Q: What does PBEsol on HSE06 geometries give for substitutional cobalt in diamond-cubic germanium (Fd-3m, no. 227) (at the measured lattice, charge -1, spin 1, about C3v symmetry, nucleus: Ge with 4 Ge at 2.45 to 2.46 Å, 6.14 Å from the atom with the most spin, mean of 3 alike) (remark: a mean over unlike nuclei or directions; sensitive to the k-mesh)?
A: The net spin on the atom (in its Voronoi cell) is 0.006 electrons.

Task: estimate the ωB97X-D3(BJ) result for the gas-phase protolysis Al(CH3CH(CH3)O)(CH3)2 + CH3C(O)OH → Al(CH3C(O)O)(CH3)2 + CH3CH(CH3)OH.
Answer: Al-O distance (reacting bond in the first reactant) 1.70 Å, Al-O Mayer bond order (reacting bond in the first reactant) 1.14, Hirshfeld charge on the Al in the first reactant 0.61 e, H-O distance (reacting bond in the second reactant) 0.97 Å and H-O Mayer bond order (reacting bond in the second reactant) 0.95

Task: estimate the HSE06 on r2SCAN geometries result for an O atom (bonded to 2 In and 1 Ga; 2.91 Å from the defect) at an O vacancy holding one H (charge +1; as H on metal; the missing O was bonded to 2 In and 1 Ga; nearest metals Ga at 1.8 Å, In at 2.2 Å, In at 2.3 Å, In at 3.6 Å and Ga at 3.7 Å) in amorphous In-Ga-Zn oxide (In:Ga:Zn = 3:2:1) (remark: such values missed their lab check; a learned potential made the glass).
Answer: quadrupole coupling C_Q of ¹⁷O 4.68 MHz

Task: estimate the ωB97M-V//r2SCAN+rVV10 with a CCSD(T) cluster correction result for the etch step (*NH)3SiF + HF(g) + HF(g) → (*NH)2SiF2 + *NH2 + HF(g) (HF breaking the Si-N back bond, with a second HF as the proton's relay; NH in place of three of the site's O neighbours) on α-cristobalite SiO2(101) with 4.9 single Si-OH groups per nm² (1.63 nm² slab cell) (remark: r2SCAN+rVV10 missed its lab check on barriers; a higher saddle may lie on the way; the saddle covers only a later part of the step; the saddle covers only part of the step).
Answer: reverse barrier (from the adsorbed products) 0.46 eV

Task: estimate the B3LYP-D4/C-PCM result for transition state 3 in the aqueous-phase Sc–O scission of the Sc2O3 model cluster ScCl2(H2O)-OSc(OH)2(H2O) by H3PO4 (3 further explicit waters, etchant at 1 mol/L, a path on which the metal first binds the new group; at this point: Sc-O breaks).
Answer: Sc-O distance (bond to the leaving group) 3.106 Å and magnitude of the imaginary frequency 119 cm-1

Q: What does GGA-PBEsol give for the band of the rock of CH3 bonded to N (the 3rd highest in wavenumber of 3 such; one mode per cell) at the reacting site after the step SiMe3(NMe2) → SiMe3* + NMe2* on pristine W(110) slab (1.1 nm² per periodic cell) (remark: such values missed their lab check in r2SCAN+rVV10; the product may have lower forms)?
A: The harmonic wavenumber is 1027 cm-1.

Q: What does r2SCAN+rVV10 give for the reaction W-O + HBr → W-Br + H-O of one molecule with one W-O bond in amorphous WO3 (at one 1.69 Å bond picked as typical, with the attacked W bonded to 5 O, and the leaving O to 1 W, with the molecule beside it, before it reacts) (remark: a learned potential made the glass; its cells are open ones, with large voids)?
A: The distance from the attacked W to the leaving O is 1.70 Å, the distance from the attacked W to the molecule's Br is 4.72 Å, the distance from the molecule's Br to the transferred H is 1.43 Å and the distance from the leaving O to the transferred H is 2.01 Å.

Task: estimate the r2SCAN on r2SCAN+rVV10 geometries result for a freestanding (101)-oriented tetragonal ZrO2 (P42/nmc) thin film with a thickness of 6 cation layers (hkl with respect to a = 3.6 Å, b = 3.6 Å, c = 5.2 Å, bare surfaces, 1 Ce on Zr sites per 45 Å² supercell, dopants in the first cation layer) (remark: the same calculation in r2SCAN+rVV10 missed its lab check).
Answer: segregation energy from the film's middle (negative if favorable) -1.005 eV per Ce

Task: estimate the r2SCAN meta-GGA result for an In atom (neighbours O at 2.05, 2.11, 2.17, 2.25, 2.27 and 2.55 Å; nearest metal Zn at 3.14 Å; 2.74 Å from the defect) at interstitial H (charge +1; as a hydroxyl; nearest metals Zn at 2.4 Å, In at 2.6 Å, In at 2.7 Å, Zn at 2.9 Å and Zn at 3.0 Å) in amorphous In-Ga-Zn oxide (In:Ga:Zn = 1:1:2) (remark: not checked against measurements; a learned potential made the glass; without the cell's charged background, about 0.2 eV higher per unit of positive charge; with the core hole its sign may differ).
Answer: initial-state In 1s binding-energy shift (relative to its element's mean in the defect-free film) 0.41 eV and initial-state In 1s binding-energy shift (relative to the same atom without the defect) 0.45 eV

Task: estimate the rev-vdW-DF2//r2SCAN+rVV10 result for the reaction PH2C(CH3)3(g) → PHC(CH3)3* + H* (dissociative adsorption; PHC(CH3)3 goes to the In atom and H to the Sb atom) at two bonded surface atoms (bare In and bare Sb) on clean (110) face of InSb (in-plane supercell area 1.80 nm²) (remark: r2SCAN+rVV10 missed its lab check on barriers).
Answer: activation barrier (from the adsorbed state) 1.54 eV, transition-state energy (relative to the separated reactants) 0.67 eV and reverse barrier 0.87 eV

Q: What does DD-PBE0 on HSE06 geometries give for an oxygen atom occupying a carbon lattice site complexed with a titanium atom occupying a silicon lattice site in 4H-silicon carbide (4H polytype, charge -1, spin 1/2, on the hexagonal site of C and the quasi-cubic site of Si, about Cs symmetry, nucleus: Si with 4 C at 1.84 to 1.91 Å, 3.34 Å from the atom with the most spin, mean of 2 alike) (remark: the isotropic part lacks core polarization)?
A: The isotropic ²⁹Si hyperfine coupling a is -16.5 MHz and the axial ²⁹Si hyperfine coupling b (A∥ = a + 2b) is -0.55 MHz.

Task: estimate the r2SCAN meta-GGA result for a Ga atom (bonded to 5 O; 2.19 Å from the defect) at an O vacancy holding one H (charge -1; as H on metal; the missing O was bonded to 3 Ga; nearest metals Ga at 1.7 Å, Ga at 1.8 Å, Ga at 2.2 Å, In at 3.2 Å and Ga at 3.4 Å) in amorphous indium-gallium oxide (1:5 In:Ga) (remark: not checked against measurements; a learned potential made the glass; metals trap two of the electrons, and in HSE06 such forms are almost never as stable as charge +1; without the cell's charged background, about 0.2 eV higher per unit of positive charge; with the core hole its sign may differ).
Answer: initial-state Ga 1s binding-energy shift (relative to its element's mean in the defect-free film) -0.18 eV and initial-state Ga 1s binding-energy shift (relative to the same atom without the defect) -0.35 eV